According to r²SCAN, GdPaO4 (I41/amd) has an incompressibility of 207 GPa.